{"formula": "tetragonal CoRuAl2", "sg": "P4/mmm", "xc": "PBE", "remark": "doubtful: it includes the strain energy of another functional's geometry", "energy of mixing from RuAl and CoAl in the Pm-3m structure [meV/atom]": -11.79}